Calculated properties

| Compound | System | Functional | Remark | Result |
|---|---|---|---|---|
| clean (110) surface of RuAl | Cl atom (bonded to Sn) of intact adsorbed SnCl4, at a coverage of 1.00/nm² | r²SCAN on r²SCAN+rVV10 geometries | partly dissociated, with a bond stretched by over 18%; at best metastable, as a reacted form is lower | ground-state q_Bader(Cl) -0.52 e |
| single Cl atom inserted into amorphous Ti42Si8N50 | in one cell, at the most stable site, with nearby atoms Ti 2.45, Ti 2.47, Ti 2.49, N 2.73, N 2.75, N 2.77, Ti 3.01 Å away | r2SCAN meta-GGA | a most stable site has a host atom moved to another place, and a lower one may have been missed; a learned potential made the glass | q_Bader(Cl) -0.73 e; partial atomic volume Ω_Cl (rough estimate) 3.2 Å³; maximum host-atom displacement (N atom) 2.00 Å |
| clean NiSi(010) (Pnma setting, b the shortest axis) | Cl atom (in Cl3Ta; bonded to Ta) of reacted TaCl5 (split into Cl3Ta (on Ni and Si) and 2 × Cl (on Si)), at a coverage of 0.89/nm² | r²SCAN on r²SCAN+rVV10 geometries | the thin slab distorts; the surface is metastable, as it has a lower form; other products may be lower | ground-state q_Bader(Cl) -0.50 e; final-state Bader charge of Cl, including the core-hole charge 0.04 e; increase in the adsorbate's Bader electron population with the core hole (an overestimate of the charge transfer) 0.82 |
| bare, unpassivated (001) surface of the monoclinic polymorph of HfO2 | Cl atom (bonded to Hf of the surface) of reacted MoO2Cl2 (split into ClMoO2 (on Hf and O) and Cl (on Hf)), at a coverage of 0.95/nm² | r²SCAN on r²SCAN+rVV10 geometries | the surface is metastable, as it has a lower form; other products may be lower | ground-state q_Bader(Cl) -0.62 e; final-state Bader charge of Cl, including the core-hole charge 0.09 e; increase in the adsorbate's Bader electron population with the core hole (an overestimate of the charge transfer) 0.24 |
| pristine tungsten (110) substrate | Cl atom (in Cl3Mo; bonded to Mo, and to 3 W of the surface) of the adsorbed product of the step MoCl4* → MoCl3* + Cl* (earlier: MoCl5 dissociates at its bond to Cl), at a coverage of 0.88/nm² | r²SCAN on r²SCAN+rVV10 geometries | the product may have lower forms | ground-state q_Bader(Cl) -0.65 e; final-state Bader charge of Cl, including the core-hole charge -0.15 e; increase in the adsorbate's Bader electron population with the core hole (an overestimate of the charge transfer) 0.66 |
| β-Si3N4 (0001) with surface densities of 6.0 nm⁻² for NH2 and 6.0 nm⁻² for NH | Cl atom (bonded to Al; accepting an H bond from N; one of 2 alike) of intact adsorbed AlMeCl2, at a coverage of 0.67/nm² | r²SCAN on r²SCAN+rVV10 geometries | - | ground-state q_Bader(Cl) -0.83 e; final-state Bader charge of Cl, including the core-hole charge 0.00 e; increase in the adsorbate's Bader electron population with the core hole (an overestimate of the charge transfer) 0.09; initial-state ΔBE(Cl 2p3/2) range across like atoms (max − min) 0.06 eV |
| OH-terminated α-cristobalite SiO2(101) bearing 4.9 single Si–OH groups per square nanometer | Cl atom (in BCl2; bonded to B; one of 2 alike) of the adsorbed product of the step O-H* + BCl3 → O-BCl2* + HCl, at a coverage of 0.61/nm² | r²SCAN on r²SCAN+rVV10 geometries | the product may have lower forms | ground-state q_Bader(Cl) -0.70 e; final-state Bader charge of Cl, including the core-hole charge 0.06 e; increase in the adsorbate's Bader electron population with the core hole (an overestimate of the charge transfer) 0.14; initial-state ΔBE(Cl 2p3/2) range across like atoms (max − min) 0.14 eV |
| (2×2)-O_fcc/Ir(111) at θ_O = 0.25 | Cl atom (in Cl4Ta; bonded to Ta) of reacted TaCl5 (split into Cl4Ta (on Ir and O) and Cl (on Ir)), at a coverage of 0.98/nm² | r²SCAN on r²SCAN+rVV10 geometries | other products may be lower | ground-state q_Bader(Cl) -0.53 e; final-state Bader charge of Cl, including the core-hole charge 0.06 e; increase in the adsorbate's Bader electron population with the core hole (an overestimate of the charge transfer) 0.82 |